With B3LYP, we obtain for AlInGa6Te4Se4 [#1] (remark: doubtful: it includes the strain energy of another functional's geometry) a formation energy referenced to the Cm phases of InGa3Te2Se2 and AlGa3Te2Se2 of -0.379 meV per atom.